Calculated properties

GGA-PBEsol run on Cu4GeHg2S8Si (Pm, No. 6) finished: formation energy = -0.39 eV/atom
r²SCAN run on CdHfSb (P4/nmm, No. 129) finished: formation energy = -0.34 eV/atom
SevenNet-0 (machine-learned potential) run on CaF6Si (Fm-3m, No. 225) finished: formation energy = -3.46 eV/atom [measured: CaF6Si (tetragonal): formation enthalpy = -2824 kJ/mol, or -3.659 eV/atom (298.15 K)]
DFT-LDA run on InGa4Sb2As3 (R3m) (remark: doubtful: it includes the strain energy of another functional's geometry) finished: formation energy = -0.17 eV/atom
r²SCAN run on CdSe3Zn2 (Cc, No. 9) finished: formation energy = -0.81 eV/atom
HSE06+D3(BJ) run on ReSe3TeW (P3m1, No. 156) finished: formation energy = -0.30 eV/atom
MACE-MPA-0 (machine-learned potential) run on AsGa6N2P2Sb (P1, No. 1) finished: formation energy = -0.20 eV/atom
r²SCAN run on Ag2Pb2S3 (C2/m, No. 12) finished: formation energy = -0.41 eV/atom
HSE run on tetragonal O2Zr (remark: doubtful: it includes the strain energy of another functional's geometry) finished: formation energy = -3.57 eV/atom [measured: O2Zr (phase not stated): formation enthalpy = -258.2 kcal/mol, or -3.732 eV/atom (298 K)]
r2SCAN+D3(BJ) run on C2F4GaLu3 (Cm, No. 8) (remark: doubtful: it includes the strain energy of another functional's geometry) finished: formation energy = -2.33 eV/atom
r²SCAN run on Cr3Si-type AlMo3 finished: formation energy = -0.26 eV/atom
r²SCAN run on GeSc2Te4 (C2/m, No. 12) (remark: doubtful: it includes the strain energy of another functional's geometry) finished: formation energy = -1.00 eV/atom
GGA-PBEsol run on Ag2NaSe2Tl (P-3m1, No. 164) finished: formation energy = -0.38 eV/atom
LAK run on BaO3PbSn (Cc, No. 9) (remark: doubtful: it includes the strain energy of another functional's geometry) finished: formation energy = -2.01 eV/atom
HSE run on CuMg3Rh2 (P4/mmm, No. 123) finished: formation energy = -0.49 eV/atom
r2SCAN+rVV10 run on Cl6K2Sn (P-3m1, No. 164) finished: formation energy = -1.76 eV/atom [measured: Cl6K2Sn (Fm-3m): formation enthalpy = -362.9 kcal/mol (single crystal)]